DFT results

PET-MAD-S 1.6 (machine-learned potential) predicts that Ti3NbS8 [P-3m1, trigonal] (remark: doubtful: it includes the strain energy of another functional's geometry) has a ΔEf of -1.45 eV per atom.